DFT results

Task: estimate the r2SCAN+rVV10 result for KBiGeS4 (P21/c) (at 300 K).
Answer: a-axis phonon thermal conductivity κph 0.67 W/(m·K), lattice thermal conductivity along the b axis 0.48 W/(m·K) and κ_lat (c axis) 0.41 W/(m·K)

Task: estimate the r2SCAN with spin–orbit coupling result for n-type carriers in alpha-magnesium pyrovanadate (remark: The electrons are so heavy that they may hop rather than move in bands, which the calculation assumes).
Answer: Seebeck coefficient at 600 K and a carrier concentration of 1e+18 cm⁻³ -876 uV/K, Seebeck coefficient at 600 K and a carrier concentration of 1e+19 cm⁻³ -678 uV/K, Seebeck coefficient at 600 K and a carrier concentration of 1e+20 cm⁻³ -479 uV/K and Seebeck coefficient at 600 K and a carrier concentration of 1e+21 cm⁻³ -282 uV/K

Q: What does r2SCAN give for CuZn₂GaS₄ (I4̄2m, tetragonal)?
A: The refractive index n⊥ for polarisation normal to c is 2.517 and the refractive index for light polarized along the c axis is 2.490.

Q: What does r2SCAN+U give for Tutton salt Rb₂Mn(SO₄)₂·6H₂O?
A: The Rb a-axis RMS displacement at 298 K is 0.171 Å, the root-mean-square displacement of rubidium atoms along b at 298 K is 0.169 Å, the rms vibrational amplitude of rubidium in the c direction at 298 K is 0.170 Å, the Mn a-axis RMS displacement at 298 K is 0.141 Å, the root-mean-square displacement of manganese atoms along b at 298 K is 0.136 Å and the rms vibrational amplitude of manganese in the c direction at 298 K is 0.133 Å.

Q: What does HSE06 with spin–orbit coupling give for electrons in B-Nb2O5 (C2/c)?
A: The maximum power factor per unit relaxation time (PF/τ) at room temperature is 14 ×10¹⁰ W/(m K² s), the maximum power factor per unit relaxation time (PF/τ) at 600 K is 37 ×10¹⁰ W/(m K² s) and the maximum power factor per unit relaxation time (PF/τ) at 900 K is 52 ×10¹⁰ W/(m K² s).

Q: What does r2SCAN give for elpasolite Cs₂NaScF₆ (Fm3̄m, cubic)?
A: The enthalpy of formation is -3.59 eV/atom.

Q: What does r2SCAN+rVV10 give for CsGdSiS₄ (P2₁2₁2₁, orthorhombic) (T = 300 K)?
A: The cutoff frequency for 50% of the phonon heat transport in 100 nm grains is 43 1/cm and the cutoff frequency for 90% of the phonon heat transport in 100 nm grains is 148 1/cm.

Q: What does r2SCAN with spin–orbit coupling give for n-type carriers in MgAl₂GeN₄ (I4̄2m, tetragonal)?
A: The max. power factor/τ (Seebeck magnitude ≥ 100 μV/K, T = 300 K) is 6.0 ×10¹⁰ W/(m K² s).

Q: What does HSE06 with spin–orbit coupling give for Ba2GeP2 (P21/c)?
A: The undoped Seebeck coefficient at 600 K is -361 uV/K and the undoped Seebeck coefficient at 900 K is -282 uV/K.

Q: What does r2SCAN give for the Nb 3d core level of Nb₂Se₃ (P2₁/m, monoclinic) (reference: niobium, in space group 229)?
A: The core-level binding energy referenced to the Fermi level is 203.49 eV, the core-level shift is 1.19 eV, the initial-state contribution to the core-level shift is 1.34 eV and the screening contribution to the core-level shift is -0.15 eV.

Q: What does r2SCAN+U give for Ca₂BiMnO₆ (Cmc2₁, orthorhombic)?
A: The root-mean-square displacement of Ca along one axis at 0 K is 0.050 Å, the root-mean-square displacement of Bi along one axis at 0 K is 0.031 Å, the root-mean-square displacement of Mn along one axis at 0 K is 0.040 Å and the root-mean-square displacement of O along one axis at 0 K is 0.062 Å.

Task: estimate the HSE06 with spin–orbit coupling result for MgAs₄ (P4₁2₁2, tetragonal).
Answer: electrical conductivity per relaxation time σ/τ of the undoped material at 900 K 0.0014 ×10¹⁸ per Ω m s